CdHf<sub>3</sub>N<sub>4</sub> (Pm-3m)
functional: BEEF-vdW
bulk modulus: 233 GPa

NaZn<sub>2</sub>AlSe<sub>3</sub>S (Cm)
functional: GGA-PBEsol
bulk modulus: 53 GPa

RbLiCdS<sub>2</sub> (P3m1)
functional: PET-MAD-S 1.6 (machine-learned potential)
bulk modulus: 35 GPa

Sc<sub>3</sub>Pd<sub>2</sub>Au (P4/mmm)
functional: GGA-PBEsol
bulk modulus: 121 GPa

Al2GaP3Ge3S3 (P31m)
functional: HSE06+D3(BJ)
bulk modulus: 43 GPa

YLiSTe (R-3m)
functional: PET-OMAD-S (machine-learned potential)
bulk modulus: 48 GPa

Mg<sub>2</sub>Zn<sub>2</sub>S<sub>3</sub>Te (Amm2)
functional: MACE-MPA-0 (machine-learned potential)
bulk modulus: 51 GPa

Pt<sub>3</sub>Pd<sub>2</sub> (P-3m1)
functional: EAM (force field)
bulk modulus: 263 GPa

CsGaSbH (P3m1)
functional: SevenNet-l3i5+D3(BJ) (machine-learned potential)
bulk modulus: 27 GPa

BaLaCuS<sub>4</sub> (I4mm)
functional: MACE-MPA-0 (machine-learned potential)
bulk modulus: 62 GPa

HfNiSi2 (Pmn21)
functional: PET-OMat-S (machine-learned potential)
bulk modulus: 146 GPa

Ta<sub>2</sub>MoN<sub>3</sub> (R32)
functional: PET-MAD-S 1.6 (machine-learned potential)
bulk modulus: 260 GPa

Al<sub>3</sub>BSb<sub>2</sub>As<sub>2</sub> (Amm2)
functional: SevenNet-0 (machine-learned potential)
bulk modulus: 72 GPa

Mg<sub>2</sub>LiGaS<sub>4</sub> (I-42m)
functional: GGA-PBEsol
bulk modulus: 51 GPa

Sn2Ge3 (Imm2)
functional: SevenNet-l3i5 (machine-learned potential)
bulk modulus: 54 GPa

Be<sub>2</sub>ZnCdSe<sub>4</sub> (Pm)
functional: PET-OMat-S (machine-learned potential)
bulk modulus: 58 GPa

Ac<sub>4</sub>N<sub>2</sub>O<sub>2</sub>BrCl (Cm)
functional: MACE-MPA-0 (machine-learned potential)
bulk modulus: 55 GPa

Mg<sub>6</sub>TiO<sub>8</sub> (Fm-3m)
functional: GGA-PBEsol
bulk modulus: 143 GPa

RbLiMg<sub>3</sub>O<sub>4</sub> (Cm)
functional: SevenNet-l3i5+D3(BJ) (machine-learned potential)
bulk modulus: 73 GPa

Cd3SnS2Se2 (Cmmm)
functional: PET-MAD-S 1.6 (machine-learned potential)
bulk modulus: 64 GPa

Hf<sub>3</sub>Ni<sub>2</sub>Cu (P4/mmm)
functional: GGA-PBEsol
bulk modulus: 157 GPa

Ga<sub>3</sub>Al<sub>2</sub>P<sub>2</sub>Bi<sub>3</sub> (R3m)
functional: MACE-MPA-0 (machine-learned potential)
bulk modulus: 53 GPa

Ta<sub>3</sub>NbTi<sub>2</sub>C<sub>6</sub> (P3m1)
functional: GGA-PBEsol
bulk modulus: 311 GPa

TaNbPt2 (C2/m)
functional: HSE
bulk modulus: 260 GPa

CsSbI<sub>6</sub> (R-3m)
functional: GGA-PBEsol
bulk modulus: 16 GPa

FeGa<sub>2</sub> (Fm-3m)
functional: PET-OMat-S (machine-learned potential)
remark: not the ground state
bulk modulus: 58 GPa

TaTi<sub>2</sub>Ru<sub>3</sub> (P4/mmm)
functional: HSE
bulk modulus: 254 GPa

BeCu2GeS4 (I-42m)
functional: GGA-PBEsol
bulk modulus: 90 GPa

CaCu<sub>2</sub>P<sub>2</sub> (P-3m1)
functional: GGA-PBEsol
bulk modulus: 90 GPa

K<sub>3</sub>SbS<sub>2</sub>Se<sub>2</sub> (Fmm2)
functional: PET-OMAD-S+D3(BJ) (machine-learned potential)
bulk modulus: 18 GPa

NiCu<sub>2</sub>Pt (P4/mmm)
functional: r²SCAN
bulk modulus: 203 GPa

Zn<sub>2</sub>Cl<sub>3</sub>Br (Pmm2)
functional: HSE06+D3(BJ)
bulk modulus: 20 GPa